Calculated properties

## NiCoAg₁₀ in I4/mmm
PBEsol results
K0: 129 GPa